Calculated properties

## LaLuAl4 [R-3m]
r2SCAN+rVV10, Reuss's bound at 300 K results
Reuss bulk modulus at 300 K by r2SCAN with dispersion forces: 77.1 GPa

## Al₂GeTe [#122]
r2SCAN+rVV10, Reuss's bound at 300 K results
Reuss bulk modulus at 300 K by r2SCAN with dispersion forces: 55.8 GPa

## CuGeAsTe [#29]
r2SCAN+rVV10, Reuss's bound at 300 K results
Reuss bulk modulus at 300 K by r2SCAN with dispersion forces: 62.8 GPa